Calculated properties

Q: What does PBEsol, harmonic give for Rh2BeH2 [I4/mmm]?
A: The mean force constant of H (PBEsol) is 57 N/m.